Calculated properties

| compound | case | functional | remark | gallium-71 quadrupolar coupling C_Q [MHz] | electric-field-gradient (EFG) asymmetry η |
|---|---|---|---|---|---|
| melt-quenched amorphous InGaZnO4 (quench rate 3 K/ps) | Ga atom (bonded to 4 O; 3.61 Å from the defect) at interstitial H (charge -1; as H on metal; nearest metals Zn at 1.7 Å, In at 1.8 Å, In at 2.8 Å, Ga at 3.3 Å and Zn at 3.5 Å) | r²SCAN | such values missed their lab check; a learned potential made the glass; usually not the lowest form at this charge | 14.7 | 0.62 |